Crystal; System; Functional; Remark; Result
Si3N4 on the polar planes of Al0.25Ga0.75N; "N dangling bond (backed by two Si) (charge +1; 3.5 Å into the amorphous Si3N4 from the interface at the metal face (0001) of Al0.25Ga0.75N; nearest its centre are N at 0.0 Å, N at 1.6 Å and Si at 1.7 Å) in a stack"; PBEsol on HSE06 geometries; "atoms' shifts narrowly missed their lab check; one small model of the interface"; "initial-state N 1s binding-energy shift caused by the defect (one atom 0.0 Å from the defect's centre) 1.98 eV; initial-state N 1s binding-energy shift caused by the defect (one atom 1.6 Å from the defect's centre) 3.15 eV; initial-state Si 2p binding-energy shift caused by the defect (one atom 1.7 Å from the defect's centre) 0.83 eV; initial-state Si 2p binding-energy shift caused by the defect (one atom 1.8 Å from the defect's centre) 1.03 eV; initial-state N 1s binding-energy shift caused by the defect (one atom 2.7 Å from the defect's centre, the lower in value of 2 sorts there) 0.63 eV; initial-state N 1s binding-energy shift caused by the defect (one atom 2.7 Å from the defect's centre, the higher in value of 2 sorts there) 0.77 eV"
m-HfO2(010) with TiN(001) top and bottom electrodes and 7.5 additional O atoms per nm²; "F on O's site (1.6 Å into the monoclinic HfO2(010) from the electrode's outer plane; nearest its centre are F at 0.0 Å, Ti at 2.0 Å and Hf at 2.0 Å) in a stack"; PBEsol on r2SCAN geometries; "atoms' shifts narrowly missed their lab check; one small model of the interface"; "initial-state N 1s binding-energy shift caused by the defect (one atom 3.1 Å from the defect's centre) 0.10 eV; initial-state Ti 2p binding-energy shift caused by the defect (one atom 3.1 Å from the defect's centre) 0.02 eV; initial-state O 1s binding-energy shift caused by the defect (one atom 3.2 Å from the defect's centre) 0.02 eV; initial-state Hf 4f binding-energy shift caused by the defect (one atom 3.2 Å from the defect's centre) 0.01 eV"
SiO2/Si3N4; "N vacancy (charge -2; spin moment 1 μB; 4.6 Å into the amorphous Si3N4 from the interface; nearest its centre are Si at 1.3 Å, Si at 2.0 Å and N at 2.5 Å) in a stack"; PBEsol on HSE06 geometries; "atoms' shifts narrowly missed their lab check; one small model of the interface; atoms move off their sites"; "initial-state N 1s binding-energy shift caused by the defect (one atom 2.8 Å from the defect's centre) -0.77 eV; initial-state N 1s binding-energy shift caused by the defect (mean over 2 atoms 2.9 Å from the defect's centre) -1.11 eV; initial-state N 1s binding-energy shift caused by the defect (one atom 3.0 Å from the defect's centre) -1.04 eV; initial-state Si 2p binding-energy shift caused by the defect (one atom 3.1 Å from the defect's centre) -1.18 eV; initial-state Si 2p binding-energy shift caused by the defect (one atom 3.2 Å from the defect's centre, the lower in value of 2 sorts there) -1.15 eV; initial-state Si 2p binding-energy shift caused by the defect (one atom 3.2 Å from the defect's centre, the higher in value of 2 sorts there) -0.94 eV"
m-ZrO2(010) with TiN(001) top and bottom electrodes and 5.5 additional O atoms per nm²; "interstitial O (2.4 Å into the electrode from the electrode's outer plane; nearest its centre are O at 0.0 Å, Ti at 2.1 Å and Ti at 2.2 Å) in a stack"; PBEsol on r2SCAN geometries; "atoms' shifts narrowly missed their lab check; one small model of the interface; includes a wider rearrangement of the stack; atoms move off their sites"; "initial-state N 1s binding-energy shift caused by the defect (one atom 3.0 Å from the defect's centre, the higher in value of 2 sorts there) -0.03 eV; initial-state Ti 2p binding-energy shift caused by the defect (one atom 3.1 Å from the defect's centre) -0.44 eV; initial-state N 1s binding-energy shift caused by the defect (one atom 3.1 Å from the defect's centre, the lower in value of 2 sorts there) -0.14 eV; initial-state N 1s binding-energy shift caused by the defect (one atom 3.1 Å from the defect's centre, the higher in value of 2 sorts there) 0.12 eV"